Calculated properties

At the r²SCAN level, the Ti-terminated C49 TiSi2(010) / 8 Cl atoms per nm² / Si2-terminated C49 TiSi2(010) junction (listed from the bottom up, close-packed rows parallel) (remark: an idealized interface) shows a mean Bader charge of the interlayer's Cl atoms of -0.65 e, a shortest Cl-Si distance of 3.37 Å and a shortest Cl-Ti distance of 2.22 Å.